Calculated properties

At the rev-vdW-DF2 level, the transition-state structure for O diffusing into the Ru(10-10) slab (the most weakly bound atom of an adsorbed layer of 14.4 O atoms/nm² (10 per cell), with the others left on the surface, between its most stable site on the surface and that up to 2.15 Å deep) shows a ν_⊥(O) (lower of two modes perpendicular to the path, fixed host) of 504 cm⁻¹ and a wavenumber ν̃ of the higher of two localised O modes across the path in a static lattice of 609 cm⁻¹.

At the rev-vdW-DF2 level, atomic O on the Si/Ti-terminated C54-TiSi2(131) surface (axes a < b < c, the most weakly bound atom of an adsorbed layer of 5.4 O atoms/nm² (4 per cell), with the others left on the surface, most stable site) shows a lowest of the three vibrational frequencies of O (host atoms fixed) of 213 cm⁻¹, a middle of the three vibrational frequencies of O (host atoms fixed) of 502 cm⁻¹ and a frozen-host frequency of the hardest of the three vibrational modes of the oxygen atom of 615 cm⁻¹.